Simulation summary

We ran r2SCAN+rVV10 on the reaction Si-O + CH3OH → Si-OCH3 + H-O of one molecule with one Si-O bond in Si₂N₂O in the amorphous state (pre-reaction complex at one representative 1.64 Å Si–O bond, attacked Si coordinated by 1 O and 3 N, leaving O by 2 Si, Si–O–Si angle 128°) (remark: a learned potential made the glass; other bonds change too) and found that its distance between the attacked Si and the leaving O is 1.65 Å, its Si···O separation of the attacked centre and the guest molecule's O is 3.33 Å, its separation of the migrating hydrogen from the molecule-derived oxygen is 0.98 Å and its d(O_leaving–H_transferred) is 1.61 Å.